low-density a-InGaZnO4 (ρ = 5.24 g/cm³), O atom (neighbours Ga at 1.92 Å (which has 4 O), In at 2.16 Å (4 O), In at 2.37 Å (6 O), Zn at 2.37 Å (4 O); 2.19 Å from the defect) at an O vacancy (charge +2; the missing O was bonded to 1 In and 2 Ga; nearest metals Ga at 1.9 Å, Ga at 2.0 Å, In at 2.6 Å, In at 3.0 Å and Zn at 3.5 Å), 1 eV broadening, energy scale calibrated to ZnO's measured peak by LAK with a full core hole on r2SCAN geometries (remark: such values missed their lab check; a learned potential made the glass) → onset energy of the oxygen K-edge NEXAFS spectrum at the 0.25 Mb level 531.39 eV, O K-edge XAS centroid (528–548 eV) 537.89 eV, X-ray absorption peak energy E_p (O K edge, 1st of 2 peaks) 532.5 eV, O K-edge XAS peak position (peak 2 of 2) 540.8 eV